First-principles data

baddeleyite-type HfO2, substitutional Y on the Hf site paired with a Li interstitial defect by PBE0 (remark: some electrons of Y_Hf–Li_i(-2) may be the host's own; some electrons of Li_i(-1) may be the host's own) => complex binding energy (positive means attraction) for Y_Hf (q = -1) + Li_i (q = -1) -> (Y_Hf-Li_i) (q = -2) -0.07 eV
ordered ZnSn0.5Si0.5P2 (101) (space group #82), outermost layer P, subsurface Zn by DFT-r2SCAN => work function Φ 5.3 eV